{"compound": "CuZn₂AlSe₄", "space_group": "I4̄2m", "system": "electron self-trapping", "method": "r2SCAN meta-GGA", "remark": "no self-trapped carrier was found", "trapping energy [eV]": 0.00}
{"compound": "Y₂MoTe₃O₁₂", "space_group": "Pnma", "system": "Mo–Te antisite pair, charge: 0", "method": "r²SCAN+rVV10", "energy to exchange two nearby atoms [eV]": 0.90}
{"compound": "(211)-oriented LuCu₂O₄ surface", "space_group": "I4₁/a", "system": "O-terminated, with Cu beneath, from the bulk band edges", "method": "HSE06 hybrid DFT", "electron affinity [eV]": 4.3}
{"compound": "2H-silver cobalt oxide", "space_group": "P6₃/mmc", "system": "native Co interstitial (Coᵢ)", "method": "HSE06 hybrid DFT", "transition level above valence band (+2/+1) [eV]": 0.30, "transition level below conduction band (+2/+1) [eV]": 2.47, "transition level above valence band (+1/0) [eV]": 0.86, "transition level below conduction band (+1/0) [eV]": 1.91}
{"compound": "Ca2SiB2O7", "space_group": "P-421m", "system": "Ge on B's site", "method": "r²SCAN with HSE06 band edges", "emission width at 300 K (hole capture at charge -1) [eV]": 0.87}
{"compound": "Ta0.238Nb0.762Te2", "space_group": "C2/m", "system": "random alloy", "method": "r²SCAN+rVV10", "volume [Å³/atom]": 27}
{"compound": "baddeleyite-type hafnia", "system": "Sn-Ca pair (SnHf–CaHf)", "method": "HSE06 hybrid DFT", "remark": "some electrons of Ca_Hf–Sn_Hf(-4) may be the host's own; shallow levels aren't counted", "lowest stable charge [e]": -4}
{"compound": "Ag₂CrO₂(PO₄)", "space_group": "C2/m", "method": "r2SCAN meta-GGA", "volume [Å³/atom]": 12}